First-principles data

Compound & Symmetry & Case & Functional & Remark & Result \\
\hline
Ba4Br5Sb & No. 12 & - & DFT-PBEsol & - & calculated smallest direct gap 1.632 eV \\
Pd8Ti & No. 139 & - & MEAM (force field) & without LO-TO splitting & highest zone-center phonon frequency 248 cm-1 \\
As4Ca3EuGe2 & No. 8 & - & DFT-HSE06 & - & largest spin moment on one atom 6.711 μB \\
Sc3Zr & C2/m & - & optB88-vdW & - & density of states within about 0.4 eV of the Fermi level 1.594 states/eV per atom \\
Ta4MoCr & P4/mmm & (110) surface, 8.9 Å film & r²SCAN+rVV10 & - & surface energy 3.0 J/m2 \\
La4NiPd & No. 124 & neutral La vacancy (V(La)), 24-atom supercell, referenced to the pure elements & PET-OMat-S (machine-learned potential) & - & formation energy 1.2 eV \\
GaMg2PtSr & - & (100) surface slab, about 9 Å thick, with indium in place of the outermost gallium & HISS & - & work function 3.4 eV \\
strontium orthostannate & No. 138 & Na atom occupying a Sr lattice site (Na(Sr)), 1 out of 8 & rMS-RPBEl & - & net spin moment of the cell 1.001 μB; largest spin moment on one atom 0.191 μB \\
InLa4Zn2 & No. 166 & (10-11) surface plane, 8.9 Å thin film & DFT-HSE06 & - & calculated band gap 0.0 eV \\
NbCoNi3Ag & R3m & - & DFT-PBEsol & - & longitudinal speed of sound in a polycrystal 6.122 km/s; transverse speed of sound in a polycrystal 3.301 km/s; elastic Debye temperature 476.4 K \\
LaSSe2Yb & No. 36 & - & SOGGA & - & volume 25 Å³/atom \\
AlGaNP & No. 26 & (1 1 0) surface plane, 6.1 Å thin film & DFT-r2SCAN & - & ionization energy 5.9 eV \\
TiPt2Se3Te3 & P3m1 & - & PBEsol+DMFT & - & largest lasting moment of a d shell in the paramagnet 0.420 μB; largest instantaneous moment of a d shell 1.509 μB \\
F8Zn2Zr & No. 12 & (0 0 1) surface plane, 8.5 Å thin film & DFT-PBEsol & - & electron affinity 3.4 eV \\
Ag2Si4Y3 & No. 12 & - & HSE12 & - & density of states within about 0.4 eV of the Fermi level 0.260 states/eV per atom \\
Cr2Ti3NbN6 & P3m1 & Bi substituting for Nb, 1 in 4 & DFT-PBEsol & - & density of states within about 0.4 eV of the Fermi level 0.439 states/eV per atom; spin polarisation near the Fermi level 3.74 %; net spin moment of the cell 14.61 μB; largest spin moment on one atom 2.000 μB \\
Cd2S3SeZn2 & No. 160 & (11-20) surface plane, 10.0 Å thin film & DFT-HSE06 & - & calculated band gap 2.7 eV \\
NbO4Ti & No. 109 & (1 1 0) surface plane, 7.1 Å thin film & DFT-r2SCAN & - & calculated band gap 0.0 eV \\
CuIn2La & - & (001) surface slab, around 11 Å in thickness, indices relative to the ordered structure's axes, outermost In exchanged for Ga & DFT (LDA) & - & work function 4.1 eV \\
CaPd2Sn & - & (100) surface slab, around 8 Å in thickness, indices relative to the ordered structure's axes, outermost Sn exchanged for Pb & HISS & - & work function 3.6 eV \\
ZrAg4 & - & (110) film, about 14 Å thick ({210} on the underlying cubic axes), with Au for the outermost Ag & MVS & - & work function 4.7 eV \\
IrPd2Sn4 & No. 166 & (10-11) surface plane, 10.8 Å thin film & HSE12 & - & calculated band gap 0.0 eV \\
Ti2NbAl3 & P-3m1 & (11-20) surface, 6.8 Å film & SevenNet-l3i5 (machine-learned potential) & - & surface energy 1.2 J/m2 \\
KInW2O8 & P-3m1 & neutral O vacancy (3-fold site), 36-atom cell & CAM-B3LYP & - & calculated widest gap near the Fermi level 7.474 eV; calculated gap between filled and empty levels 7.474 eV \\